DFT (PBEsol) predicts that Ga2AsTe (space group R-3m) has a formation energy per atom of -0.15 eV/atom.
DFT-LDA gives LaNiSn (space group P63/mmc) a formation energy per atom of -0.58 eV/atom.
HSE06 hybrid DFT gives WZn₂Ga (space group P4/mmm) a formation energy per atom of 0.21 eV/atom.
DFT (PBEsol) gives NaAg₂AlF₆ (space group R3̄) a formation energy per atom of -2.34 eV/atom.
OFR2 predicts that Ti₄AuAsC₂ (space group P6̄m2) (remark: doubtful: it includes the strain energy of another functional's geometry) has a formation energy per atom of -0.88 eV/atom.
HSE06 hybrid DFT gives NaAuO₂ (space group C2/m) a formation energy per atom of -0.75 eV/atom.
DFT-LDA predicts that RbTaSI₄ (space group C2) has a formation energy per atom of -1.14 eV/atom.
DFT-LDA predicts that InScN2 (space group I-42d) (remark: doubtful: it includes the strain energy of another functional's geometry) has a formation energy per atom of -1.23 eV/atom.